[r²SCAN+U] monoclinic Fe₂PbF₆ (No. 15): magnetic moment = 0.89 μB per atom
[DFT (r2SCAN)] tetragonal PtCoFe₂N (No. 123): magnetic moment = 1.55 μB per atom
[PBE+U] orthorhombic VCrO₃F (No. 38): magnetic moment = 0.67 μB per atom
[r²SCAN+rVV10] tetragonal TiLaGe (No. 129): magnetic moment = 0.14 μB per atom